Computed values

| Formula | System | Method | Remark | CBM depth below vacuum [eV] |
|---|---|---|---|---|
| PtPdSe$_2$S$_2$ | 2D sheet, +1.6% biaxial strain in its plane | HSE06 hybrid DFT | - | 4.32 |
| MnMgSSe | sheet | DFT (PBEsol) | not the ground state; doubtful | 4.58 |
| tin monosulfide | 2D sheet, +1.6% uniaxial strain along a shortest lattice vector | DFT (PBEsol) | doubtful: the k-points may have missed a band edge, or a crossing of bands | 3.27 |
| HfW$_2$S$_3$Se$_3$ | 2D sheet | DFT-LDA | doubtful | 5.53 |
| CrMoO$_6$ | 2D sheet, +1% biaxial strain in its plane | DFT (PBEsol) | doubtful | 7.48 |
| Hf3S5Se | sheet | DFT (PBE) | - | 5.06 |
| ZrHfS$_2$Se$_2$ | 2D sheet | DFT (PBEsol) | - | 5.23 |
| Bi$_4$S$_3$Te$_3$ | 2D sheet | revPBE+D3(BJ) | - | 4.66 |
| ScSnSbTe$_4$ | 2D sheet | DFT-LDA | doubtful | 4.01 |
| Hf$_3$SSe$_3$Te$_2$ | 2D sheet | HSE06 hybrid DFT | doubtful: this k-mesh is coarse for a metal | 4.59 |
| WMoS$_4$ | 2D sheet, +0.5% biaxial strain in its plane | DFT (PBE) | - | 4.22 |
| indium monoselenide | 2D sheet, +1% biaxial strain in its plane | DFT (PBE) | - | 4.66 |
| Sb$_4$Se$_3$Te$_3$ | 2D sheet, -1.5% biaxial strain in its plane | DFT (PBE) | - | 4.64 |
| Sn2SeS | sheet | rev-vdW-DF2 | - | 3.37 |
| MnF2 | sheet | PBEsol+U | - | 3.25 |
| In$_3$GaS$_4$ | 2D sheet, -1% biaxial strain in its plane | DFT (PBE) | doubtful | 4.32 |
| SnBi2Te4 | sheet | DFT (PBEsol) | - | 4.41 |
| Ge$_2$PBr | 2D sheet, -2% biaxial strain in its plane | optB88-vdW | - | 4.41 |
| MoSe2 | sheet | optB86b-vdW | - | 3.97 |
| WSSe | sheet | HSEsol | doubtful | 3.87 |
| Mo$_3$S$_4$Te$_2$ | 2D sheet, +1.6% uniaxial strain along a shortest lattice vector, other dimensions held | DFT (PBE) | doubtful | 3.41 |
| bismuth sulfide | 2D sheet, on the lattice of Bi2Se3 | HSE06 hybrid DFT | - | 5.52 |
| WMo$_3$O$_{12}$ | 2D sheet, +1% biaxial strain in its plane | HSE06@PBE | doubtful | 6.47 |
| In5GaSe6 | sheet, -1.5% biaxial strain in its plane | PBE0@PBE | doubtful | 3.65 |
| ZrTiS6 | sheet, +1.5% biaxial strain in its plane | LAK | doubtful | 5.05 |
| MoSeTe | sheet, +3% uniaxial strain along a shortest lattice vector, other dimensions held | HSE06@PBE | doubtful | 3.28 |
| bismuth selenide | 2D sheet | r2SCAN meta-GGA | - | 5.02 |
| GeSb$_2$S$_4$ | 2D sheet | DFT (PBEsol) | doubtful | 6.18 |
| HfSeTe | 2D sheet, +3.6% biaxial strain in its plane | HSE06 hybrid DFT | - | 4.75 |
| Hf$_2$PtS$_5$Se | 2D sheet, +2% uniaxial strain in its plane, at right angles to a shortest lattice vector | DFT (PBE) | doubtful | 4.85 |
| PtZrTiS$_6$ | 2D sheet, +1.5% biaxial strain in its plane | PBE+SOC | - | 5.31 |
| Al$_6$TeSe$_3$S$_2$ | 2D sheet, on the lattice of Ga6TeSe3S2 | BLYP+D3 | doubtful | 3.38 |